[DFT-PBEsol] Ni5Al3 in amorphous form, melt-quenched, ferromagnetic initial moments (remark: a learned potential made the glass): typical Al–Al nearest-neighbor distance = 2.67 angstrom, typical Al–Ni distance (closest Ni to each Al) = 2.34 angstrom, typical Ni–Ni nearest-neighbor distance = 2.39 angstrom